We ran PBE0-D3(BJ)//ωB97X-D3(BJ) on the gas-phase dissociative ionization e⁻ + SiH2(tBu) → SiH2⁺ + tBu + 2 e⁻ (remark: not checked against measurements) and found that its thermochemical threshold energy at 0 K is 11.36 eV.

We ran HSE06-D3(BJ)//r2SCAN+rVV10 with a ωB97M-V cluster correction on the etch step (*O)2SiF2 + F(g) → (*O)SiF3 + *O• (F• breaking the Si-O back bond, from the Si side) on am-SiO<sub>2</sub> with 4.1 F per nm² of surface (initial Si site coordination: 2 F at 1.56/1.58 Å + 2 O at 1.60/1.61 Å, A<sub>cell</sub> = 1.45 nm²) (remark: r2SCAN+rVV10 missed its lab check on barriers; one patch of a glass that a learned potential made; one site of one small amorphous model; semilocal DFT tends to lower or remove radicals' barriers; the saddle covers only a later part of the step; the saddle covers only part of the step; the surface is metastable, as it has a lower form) and found that its reverse barrier is 0.67 eV.

When a C atom (in C9H24HfN3; bonded to 3 H and N; one of 3 alike) of the adsorbed product of the step Si-H* + Hf(NEtMe)4 → Si-Hf(NEtMe)3* + HNEtMe on Si(111) slab with every first-layer Si singly terminated by H (adsorbed at a surface density of 0.87 × 10¹⁴ per cm²) is calculated with r2SCAN ΔSCF on r2SCAN+rVV10 geometries (remark: not checked against measurements; the product may have lower forms), the core-level C 1s binding-energy shift (relative to C bonded to 3 H and N in gaseous Hf(NEtMe)4) is -0.09 eV, the initial-state part of the C 1s shift (relative to C bonded to 3 H and N in gaseous Hf(NEtMe)4) is 1.15 eV and the final-state (screening) part of the C 1s shift (relative to C bonded to 3 H and N in gaseous Hf(NEtMe)4) is -1.24 eV.

We ran r2SCAN+rVV10//rev-vdW-DF2 on scission of surface-bound CH<sub>3</sub>OH into surface-bound CH<sub>3</sub> and OH on Rh(111) (remark: the same calculation in rev-vdW-DF2 missed its lab check; the slab's lower magnetic state isn't used) and found that its activation barrier from the adsorbed reactant is 1.92 eV and its energy of the transition state relative to the gas-phase reactant is 1.10 eV.

When the Mo<sub>i</sub> defect in rhombohedral YOF is calculated with DD-RSH-CAM (remark: this charge state isn't settled), the distance from the Mo atom to its nearest neighbour, O (charge 0) is 2.26 Å.

When the (V<sub>O</sub>–Cl<sub>O</sub>) defect complex in monoclinic ZrO<sub>2</sub> (P2<sub>1</sub>/c, #14) (defect charge -2, S = 1/2, O positions (4 × Zr, d<sub>avg</sub> = 2.21 Å) and (3 × Zr, d<sub>avg</sub> = 2.09 Å), ~C1 point symmetry) is calculated with DD-PBE0 on HSE06 geometries, the net spin on all the Cl atoms is 0.01 electrons, the net spin on all the O atoms is 0.26 electrons and the net spin on all the Zr atoms is 0.73 electrons.

We ran r2SCAN on r2SCAN+rVV10 geometries on a Cl atom (in Cl3Hf; bonded to Hf, and to Ir of the surface) of the adsorbed product of the step HfCl4 → HfCl3* + Cl* on bare Ir(111) (coverage 0.98 per nm²) (remark: the product may have lower forms) and found that its Bader charge of Cl (ground state) is -0.53 e, its Bader charge of Cl (with the core hole, counting its charge) is 0.00 e and its adsorbate's gain of Bader electrons with the core hole (which overstates the charge transfer) is 0.60.

When the reaction CHCCCH* → CHCCC* + H* on Mo(110) is calculated with r2SCAN+rVV10//rev-vdW-DF2 (remark: the same calculation in rev-vdW-DF2 missed its lab check), the activation barrier from the adsorbed reactant is 0.90 eV and the energy of the transition state relative to the gas-phase reactant is -5.42 eV.

When V_Al at the fcc Al(111) surface (unreconstructed surface) is calculated with RPBE + transition-state theory with r2SCAN vibrations (remark: the same calculation in r2SCAN missed its lab check on pure metals' adatoms), the log10 of the defect's own diffusion coefficient in cm²/s at 300 °C is -6.3, the log10 of the surface mass-transport diffusivity δD in cm³/s at 100 °C is -23.3, the log10 of the surface mass-transport diffusivity δD in cm³/s at 300 °C is -18.5 and the log10 of the surface mass-transport diffusivity δD in cm³/s at 400 °C is -17.1.

When the niobium–lanthanum neutral-atom pair in isolation (state: lowest found, energy reference: free atoms) is calculated with scalar-relativistic CCSD(T) (remark: not checked against measurements), the interaction energy (0.8 Å apart) is 638.7 eV, the interaction energy (0.9 Å apart) is 406.1 eV, the interaction energy (1 Å apart) is 264.8 eV, the interaction energy (1.1 Å apart) is 171.9 eV, the interaction energy (1.2 Å apart) is 112.7 eV and the interaction energy (1.3 Å apart) is 73.21 eV.

When Al/P co-substituted anatase TiO<sub>2</sub> with 1 Al and 1 P on the Ti sublattice per 8 f.u. (most stable of the configurations tested, unstressed, P1 space group, axes in the ideal anatase setting with a ≤ b) is calculated with r2SCAN+rVV10 (remark: not checked against measurements; the cell is polar, so this may be a frozen ferroelectric's response; includes local shifts around the defects), the ionic polarization from formal charges is 20.0 μC/cm².

We ran HSE06 on N on O's site in amorphous Ga2O3 (at an O site originally bonded to Ga at 1.84 Å, Ga at 1.84 Å, Ga at 1.91 Å) (remark: a learned potential made the glass; not checked against measurements, and a related check on crystals missed; the RPA puts such levels lower in energy; one site in one model; may include the glass's own relaxation) and found that its transition level below conduction band (+1/-1) is 1.99 eV.

We ran HSE06 band edges on the r2SCAN+rVV10 line-up on a short-circuited SrRuO<sub>3</sub>/BaTiO<sub>3</sub>/SrRuO<sub>3</sub> (001) capacitor with a tetragonal P4mm film and SrO-terminated electrodes (17-cation-layer film, TiO<sub>2</sub> termination, biaxial epitaxial strain of -1%, SrRuO<sub>3</sub> (cubic perovskite) strained to the film lattice, abrupt monodomain model) (remark: this method missed its lab check; sensitive to spin; a band edge is near the Fermi level in r2SCAN+rVV10, so carriers may spill into the film) and found that its electron barrier (interface that the polarization points away from) is 1.65 eV, its electron barrier (interface that the polarization points toward) is 0.65 eV, its hole barrier (interface that the polarization points away from) is 1.71 eV and its hole barrier (interface that the polarization points toward) is 2.70 eV.

We ran r2SCAN+rVV10 on antipolar orthorhombic (Pbca) Hf0.5Zr0.5O2 with Ce on 18.8% of the cation sites (stress-free, one quasi-random Hf13Zr13Ce6O64 cell) and found that its effective coordination number of Ce is 6.8, its mean bond length of Ce is 2.272 Å, its effective coordination number of Hf is 6.8, its mean bond length of Hf is 2.142 Å, its effective coordination number of Zr is 6.8 and its mean bond length of Zr is 2.156 Å.

When the reaction RhCp(CO)2* → Rh(cyclo[CCHCHCHCH])(CO)2* + H* on Si-terminated MnP-type RhSi(011) (axes b < a < c) is calculated with r2SCAN+rVV10//rev-vdW-DF2 (remark: this method puts whole depositions too far uphill), the reaction energy (each species adsorbed separately) is -0.47 eV.

We ran r2SCAN on B on C's site next to interstitial F in 4H-SiC (P63mc) (in its lowest form at each charge) (remark: one charge would lose its carrier to a band; not checked against measurements) and found that its transition level above valence band (+2/+1) is -0.07 eV, its pressure coefficient of the transition level's height above the valence band (+2/+1) is 1 meV/GPa and its pressure coefficient of the transition level's depth below the conduction band (+2/+1) is 1 meV/GPa.

When an N atom (in H7HfIN3Si; bonded to H, Si and Hf) of the adsorbed product of the step Hf-N-H* + SiH2I2 → Hf-N-SiH2I* + HI (earlier: HfCl4 binds at N-H and loses Cl as HCl, then NH3 replaces the grafted group's Cl with NH2, releasing HCl (three times)) on (0001)-oriented β-Si<sub>3</sub>N<sub>4</sub> with surface concentrations of 6.0 × 10¹⁴ NH<sub>2</sub>/cm² and 6.0 × 10¹⁴ NH/cm² (adsorbed at a surface density of 0.67 × 10¹⁴ per cm²) is calculated with HSE06 ΔSCF on r2SCAN+rVV10 geometries (remark: not checked against measurements; the product may have lower forms), the core-level N 1s binding-energy shift (relative to N bonded to 3 H in gaseous NH3) is -4.61 eV.

We ran r2SCAN + Boltzmann transport with a constant mean free path on orthorhombic Hg<sub>2</sub>K (Imma, #74) (r2SCAN-relaxed structure, a < b < c) (remark: not checked against measurements) and found that its transverse orbital magnetoresistance Δρ/ρ (averaged over three axes, with field times mean free path at 100 T nm) is 1.8 %, its transverse orbital magnetoresistance Δρ/ρ (averaged over three axes, with field times mean free path at 1000 T nm) is 42 %, its longitudinal orbital magnetoresistance Δρ/ρ (averaged over three axes, with field times mean free path at 100 T nm) is 1.5 % and its longitudinal orbital magnetoresistance Δρ/ρ (averaged over three axes, with field times mean free path at 1000 T nm) is 25 %.

We ran r2SCAN-D4//PBE0-D3(BJ) on the gas-phase reaction Ti(NMe2)(OMe)3 → Ti(OMe)3 + NMe2 (remark: not checked against measurements) and found that its bond dissociation enthalpy at 298 K is 294.3 kJ/mol.

When Hf_Al at the 180° domain wall parallel to (10-10) in hexagonal wurtzite AlN (zigzag IDB*, ε<sub>xx</sub> = ε<sub>yy</sub> = +2% with z along the polar axis, charge q = +1, 1 defect per 93 Å² of domain wall) is calculated with LDA on r2SCAN+rVV10 geometries (remark: not checked against measurements; uncorrected for its images' field, which can attract the wall), the binding energy to the wall (positive if they attract) is 0.080 eV and the size of its energy difference between the two domains is 0.000 eV.

When gaseous MoF3 is calculated with ωB97M(2)//PBE0-D3(BJ), the energy of the broken-symmetry doublet relative to the quartet is 64.7 kJ/mol.

When SiH<sub>2</sub>Cl<sub>2</sub>* on Co/Si-terminated CoSi<sub>2</sub>(110) is calculated with r2SCAN+rVV10//rev-vdW-DF2 (remark: the same calculation in rev-vdW-DF2 missed its lab check on binding energies; some starts fell apart, so it may be short-lived), the harmonic free energy of adsorption at 10 Pa (200 °C) is 0.71 eV, the harmonic free energy of adsorption at 10 Pa (300 °C) is 0.94 eV and the harmonic free energy of adsorption at 10 Pa (400 °C) is 1.17 eV.

We ran optB88-vdW//rev-vdW-DF2 on the reaction WH2(Cp)* → WH(Cp)* + H* on W(110) (remark: the same calculation in rev-vdW-DF2 missed its lab check) and found that its activation barrier from the adsorbed reactant is 0.23 eV.

We ran r2SCAN+rVV10//rev-vdW-DF2 on SiH<sub>3</sub>Cl on Si-terminated Mo<sub>3</sub>Si(110) (remark: the same calculation in rev-vdW-DF2 missed its lab check) and found that its adsorption energy (negative if bound) is -1.69 eV and its formation energy (against SiH4(g), HCl(g) and H2(g)) is -2.48 eV.

We ran RPBE on Cu self-diffusion along the coincidence interface of Cu(111) with bcc Ta(110) (matched at 14:10 surface cells, rotated by 10.2°, Ta strained by 3.1% and -2.7%) (remark: the same calculation in r2SCAN missed its lab check; an idealized interface) and found that its migration barrier of the Cu vacancy (along [-101]) is 0.50 eV, its migration barrier of the Cu vacancy (along [1-21]) is 0.50 eV, its migration barrier of the Cu self-interstitial (along [-101]) is 0.70 eV and its migration barrier of the Cu self-interstitial (along [1-21]) is 0.70 eV.

We ran r2SCAN+rVV10 on a single Cu adatom on two layers of pseudomorphic Au on Ru(0001) (remark: the added element's arrangement is assumed) and found that its distance to the nearest Au atom (at the easiest hop's saddle) is 2.43 Å, its height above the clean surface's outermost atom (at the easiest hop's saddle) is 1.90 Å, its Bader charge (at the easiest hop's saddle) is 0.38 e and its magnitude of its Hirshfeld spin moment (at the easiest hop's saddle) is 0.00 μB.

We ran r2SCAN on an O atom (bonded to 3 In at 2.04 to 2.13 Å) in In-Ga-Zn oxide (amorphous, 4:2:3 metal atomic ratio) (undefected host, quenched structure no. 5) (remark: such values missed their lab check; a learned potential made the glass) and found that its quadrupole coupling C_Q of ¹⁷O is 5.20 MHz and its field-gradient asymmetry η is 0.38.

We ran ωB97X-D3(BJ) on gaseous WF2(OH) (name: difluoro(hydroxo)tungsten) (remark: a ground state's spin is unsure) and found that its Hirshfeld charge on the W atom is 0.64 e, its Hirshfeld charge on each F atom is -0.24 e, its Hirshfeld charge on the hydroxo ligand is -0.15 e, its Hirshfeld spin population on the W atom is 2.72, its Hirshfeld spin population on each F atom is 0.09 and its Hirshfeld spin population on the hydroxo ligand is 0.10.

We ran RPBE-D3//r2SCAN+rVV10 on atomic H adsorbed on diamond(111), with one H on each top C atom (coverage 1.14 per nm²) (remark: not checked against measurements) and found that its adsorption energy (negative if bound) is -0.04 eV and its adsorption energy (against half a free H2 molecule) is 2.24 eV.

We ran PBE0-D3(BJ)//ωB97X-D3(BJ) on the exit-channel complex of the protolysis PtCl2(CO)2(g) + HCOOH(g) → Pt(HCOO)Cl(CO)2(g) + HCl(g) (singlet) (remark: not checked against measurements) and found that its enthalpy at 298 K relative to the separated reactants is 15.9 kJ/mol.

We ran HSE06 on r2SCAN geometries on an In atom (bonded to 5 O; 3.49 Å from the defect) at an O vacancy holding two H (charge +2; as one H on metal and a hydroxyl; the missing O was bonded to 2 Ga and 1 Zn; nearest metals Ga at 1.9 Å, Ga at 1.9 Å, Zn at 2.6 Å, In at 3.6 Å and Ga at 3.8 Å) in low-density a-InGaZnO<sub>4</sub> (ρ = 5.24 g/cm³) (remark: such values missed their lab check, which had only other elements; a learned potential made the glass) and found that its quadrupole coupling C_Q of ¹¹⁵In is -259 MHz.

When the initial uptake of (2,4-dimethylpentadienyl)(ethylcyclopentadienyl)ruthenium after the inhibitor acetylacetone (enol) (100 Pa; a full layer wherever it stays) on clean TiN(100) vs. a-SiO<sub>2</sub> with 4.1 OH/nm² (precursor partial pressure 10 Pa) is calculated with transition-state theory on r2SCAN+rVV10 (no better than guessing on published processes) (remark: this method missed its lab check on sticking probabilities; first steps on ideal surfaces, not a film's selectivity; one patch of a glass that a learned potential made; the limits are for a further step that takes 1 s or no time; the slab has a lower form; this approach missed its lab check on selectivity; uptake on SiO2 is rough; uptake on TiN(100) is rough), the lower limit of log10 of the uptake rate on TiN(100) over that on SiO2 (150 °C) is -62.0 and the upper limit of log10 of the uptake rate on TiN(100) over that on SiO2 (150 °C) is -54.2.